First-principles data

According to CCSD(T) with measured sublimation enthalpies, the reaction MoO2(acac)2(g) + 4 HCHO(g) → Mo(s) + 2 C2H2(g) + 10 CO(g) + 9 H2(g) (acac: acetylacetonate) has a 298 K reaction enthalpy of 10.25 eV.
According to ωB97M-V with measured sublimation enthalpies and rev-vdW-DF2's formation energy of the solid, the reaction Ni(iPr-dad)2(g) + 2 SiH3N(CH3)2(g) → NiSi2(s) + 4 CH3C(CH2)NH2(g) + 2 CH3NCH2(g) + 2 C2H4(g) + 2 H2(g) (iPr-dad: 1,4-diisopropyl-1,4-diazabutadiene) (remark: this method missed its lab check) has a 298 K reaction enthalpy of 2.57 eV.
At the ωB97M(2) with measured sublimation enthalpies level, the reaction Ru(CH2CHCHCH2)(PhEt)(g) + 2 (CH3)3CNH2(g) → Ru(s) + 9 C2H4(g) + 2 HCN(g) (PhEt: ethylbenzene) (remark: the same calculation in ωB97M-V missed its lab check) shows a 298 K reaction enthalpy of 8.89 eV.
At the CCSD(T) with measured sublimation enthalpies and rev-vdW-DF2's formation energy of the solid level, the reaction 2 Ni(CH2CHCH2)Cp(g) + 1/2 Si2Cl6(g) + 7/2 H2(g) → Ni2Si(s) + 2 CpH(g) + 2 CH3CHCH2(g) + 3 HCl(g) shows a 298 K reaction enthalpy of -0.58 eV.
At the ωB97M(2) with measured sublimation enthalpies and rev-vdW-DF2's formation energy of the solid level, MoCl4(g) + 4 SiH3Cl(g) → MoSi2(s) + 2 SiCl4(g) + 6 H2(g) (remark: the same calculation in ωB97M-V missed its lab check) shows a 298 K reaction enthalpy of -5.44 eV.
At the ωB97M-V with measured sublimation enthalpies and rev-vdW-DF2's formation energy of the solid level, the reaction Co(CO)4(g) + SiH3CH3(g) → CoSi(s) + 4 CO(g) + 3/2 H2(g) + CH3(g) (remark: this method missed its lab check) shows a 298 K reaction enthalpy of 0.81 eV.
According to ωB97M-V with measured sublimation enthalpies and rev-vdW-DF2's formation energy of the solid, the reaction 4 Ti(CH3)Cl3(g) + 5/2 [AlH(CH3)2]2(g) → TiAl2(s) + 3 TiCl4(g) + 3 Al(CH3)3(g) + 5 CH4(g) (remark: this method missed its lab check) has a 298 K reaction enthalpy of -2.87 eV.
According to ωB97M-V with measured sublimation enthalpies and rev-vdW-DF2's formation energy of the solid, the reaction Ru(acac)2(CO)2(g) + 10 SiHCl3(g) → RuSi(s) + 5 SiCl4(g) + 4 SiCl2(g) + 5 C2H2(g) + 2 CO(g) + 2 H2(g) + 2 HCl(g) + 4 H2O(g) (acac: acetylacetonate) (remark: this method missed its lab check) has a 298 K reaction enthalpy of 17.55 eV.
According to ωB97M(2) with measured sublimation enthalpies, the reaction CoCp(CO)2(g) + 1/2 H2(g) → Co(s) + CpH(g) + 2 CO(g) (remark: the same calculation in ωB97M-V missed its lab check) has a 298 K reaction enthalpy of 2.96 eV.
According to CCSD(T) with measured sublimation enthalpies, the reaction Ir(CH2CHCHCH2)Cp(g) + 47/2 H2O2(g) → Ir(s) + 9 CO2(g) + 29 H2O(g) has a 298 K reaction enthalpy of -79.17 eV.
According to ωB97M-V with measured sublimation enthalpies and rev-vdW-DF2's formation energy of the solid, the reaction Nb(CH3O)5(g) + 2 SiH4(g) → NbSi2(s) + 5 CO(g) + 23/2 H2(g) (remark: this method missed its lab check) has a 298 K reaction enthalpy of 5.70 eV.
At the ωB97M-V with measured sublimation enthalpies and rev-vdW-DF2's formation energy of the solid level, the reaction Ta(CH3)3Cl2(g) + 7 SiH4(g) → TaSi2(s) + 3 SiH3CH3(g) + 2 SiH3Cl(g) + 13/2 H2(g) (remark: this method missed its lab check) shows a 298 K reaction enthalpy of -3.83 eV.